DFT results

Q: What does r²SCAN+rVV10 give for Cs₂AgCl₇ [I4/mmm]?
A: The average electron effective mass is 0.52 m_e.

Q: What does r2SCAN meta-GGA give for Sc₃Ni₄Sn₂Si₂ [Immm]?
A: The free-carrier plasma energy without interband screening is 2.67 eV, the unscreened plasma energy (minimum over polarisation directions) is 2.24 eV, the first (lowest) plasmon energy is 16.56 eV, the total solar absorptance of an opaque surface is 49 %, the light transmittance τ_v of a 10 nm layer is 21 % and the hyperbolic spectral bandwidth Δ(ħω) is 0.00 eV.